Computed values

Calculations on Rb3AuC4N4 (R3c) with PET-MAD-S 1.6 (machine-learned potential) yield a cell volume per atom of 22 Å^3/atom.
Calculations on intermetallic Mg3Pd4Al2 (P-3m1) with LDA yield a cell volume per atom of 15 Å^3/atom.